Simulation summary

- RbScS2 (R-3m): LDA (remark: without LO-TO splitting) top zone-centre optical mode 339 cm-1
- BaPtO3 (Cmcm): r²SCAN (remark: without LO-TO splitting) top zone-centre optical mode 586 cm-1
- Sc2AgSn (Fm-3m): LDA (remark: without LO-TO splitting) top zone-centre optical mode 220 cm-1
- Ba2CrSbO6 (Fm-3m): PET-OMat-S (machine-learned potential) (remark: without LO-TO splitting) top zone-centre optical mode 710 cm-1
- Sr2TaNO3 (Cmcm), -3.6% biaxial strain in the (010) plane: PBEsol (remark: without LO-TO splitting) top zone-centre optical mode 1006 cm-1
- ZnIn4P4S (R3m): r²SCAN (remark: without LO-TO splitting) top zone-centre optical mode 359 cm-1
- MgRhPdZn (F-43m): PET-MAD-S 1.6 (machine-learned potential) (remark: without LO-TO splitting) top zone-centre optical mode 303 cm-1
- Co2As2O7 (cobalt pyroarsenate) (C2/m), at 15 GPa: PBEsol0 (remark: without LO-TO splitting) top zone-centre optical mode 1123 cm-1